With the study of adsorption in HSE06 (starting from r²SCAN's structures), we obtain for the (110) surface of kesterite-type Ag₂ZnGeS₄ an adsorption energy of CO by HSE06 of -0.34 eV. With RPBE, we obtain for the (01-11) surface of GaGeSb (P-3m1) (remark: relaxed again to a volume 9% larger than its try's) an adsorption energy of H by RPBE of -0.36 eV. With HSE06, as a correction to r²SCAN, we obtain for the (100) surface of spinel ZnIn₂O₄ an electron affinity by HSE06 of 4.01 eV and an ionisation energy by HSE06 of 6.96 eV. With r2SCAN, we obtain for Pb₂SnO₆ (No. 15) a density of 8.87 g/cm³, an energy above competing phases of 129 meV/atom and a cohesive energy of 4.02 eV/atom. Calculations on the C interstitial (Cᵢ) in BaTi₄O₉ (No. 59) with r²SCAN, against HSE06's band edges yield a defect's donor level, below the conduction-band bottom of 0.81 eV and a defect's deepest level, from the nearer band edge of 0.99 eV. Calculations on interstitial S in Fe2Co3 (I4/mmm) with r2SCAN yield a binding energy of one added S atom of -2.90 eV, a volume that one added S atom takes up of 17.7 Å³ and a change of the cell's net moment with one S atom added of -1.09 μB. Calculations on ZrAl3-type MnPd₃ with r2SCAN yield an elongation of the equilibrium shape of 1.01, a flatness of the equilibrium shape of 1, a mean surface energy of the equilibrium shape of 1.585 J/m², a formation energy of a 5 nm particle of -0.175 eV per atom and a sphericity of the equilibrium shape of 0.93. Calculations on BaGdCl₅ (No. 15) with r2SCAN yield a density of 4.28 g/cm³, an energy above competing phases of 1 meV/atom and a cohesive energy of 4.54 eV/atom. Calculations on δ-UO₃ with r2SCAN yield an energy of a vacancy of O in a face of 2.46 eV. Calculations on Hg7Cd8WSe8S8 (P1) with r²SCAN+rVV10 yield a magnetic moment of 0.00 μB per atom. Calculations on BaMg2S3 (C2/m) with HSE06 yield a calculated least direct gap of 2.91 eV. With r2SCAN, we obtain for the (111) surface of Nb7IrGa24 (P4/mmm) a surface energy of 1.06 J/m². With r2SCAN, we obtain for the Al interstitial (Alᵢ) in SiO₂ (No. 12) a binding energy of one added Al atom of -3.26 eV, a voltage for one added Al atom of -1.09 V, a volume that one added Al atom takes up of -23.5 Å³ and a change of the cell's net moment with one Al atom added of 1 μB. With band alignment in G0W0 (on r²SCAN's bands), we obtain for the (001) surface of SrEr₂O₄ (No. 62) (remark: 4f levels left out) an ionisation energy by G0W0 of 6.99 eV, an electron affinity by G0W0 of 0.82 eV, a margin for making hydrogen at pH 7 by G0W0 of 3.21 eV, a margin for making oxygen at pH 7 by G0W0 of 1.73 eV and a limiting margin for splitting neutral water by G0W0 at the most stable face of 1.73 eV. With r2SCAN, we obtain for the Cl interstitial (Clᵢ) in V₃N₂ (No. 167) (remark: with one N atom pushed out of its site) a volume that one added Cl atom takes up of 16.2 Å³. Calculations on the (130) surface of Sc4O5 (I4/m) with r2SCAN (remark: on (130), nearest to Sc) yield a barrier to splitting gaseous H2 in r2SCAN of 0.028 eV. With r2SCAN, we obtain for Ba₂AgO₃ (No. 71) a magnetic moment of 0.00 μB per atom. With HSE06, we obtain for ZrAsTe (No. 71) a calculated band gap of 0.00 eV. With r2SCAN, we obtain for W₂B (No. 140) an elongation of the equilibrium shape of 1, a flatness of the equilibrium shape of 1.02, a mean surface energy of the equilibrium shape of 3.33 J/m², a formation energy of a 5 nm particle of 0.053 eV per atom and a sphericity of the equilibrium shape of 0.96. Calculations on Co₂Ni₆Cu₃ (No. 166) with r2SCAN yield a density of 9.27 g/cm³, an energy above competing phases of 34 meV/atom, a cohesive energy of 4.44 eV/atom and a states at Fermi level of 0.77 per eV per atom. Calculations on Ag2CdSiTeS3 (Cm) with r2SCAN yield a volume of 24.2 Å³ per atom. With r2SCAN, we obtain for Ba₅Ti₂N₆ (No. 2) a magnetic moment of 0.00 μB per atom. Calculations on the (11-1) surface of Cd2Ge2As3P (C2) with r2SCAN yield a surface energy of 0.61 J/m². With r2SCAN, we obtain for MnCo₄Ga₅ (No. 123) a volume of 12.1 Å³ per atom.